Computed values

Br2ClSrTl (space group Cmcm) / r2SCAN+rVV10 / 6s-projected electron count per Tl site in the occupied bands: 2.0 / centroid of the occupied Tl 6s PDOS (E_VBM = 0): -3.04 eV / 6p-projected electron count per Tl site in the occupied bands: 0.8 / 4p-projected electron count per Br site in the occupied bands: 5.6 / centroid of the occupied Br 4p PDOS (E_VBM = 0): -1.25 eV / 3p-projected electron count per Cl site in the occupied bands: 5.7
C2LiLuN4 (space group Pbcn) / r2SCAN / 2p-projected electron count per N site in the occupied bands: 4.0 / centroid of the occupied N 2p PDOS (E_VBM = 0): -3.44 eV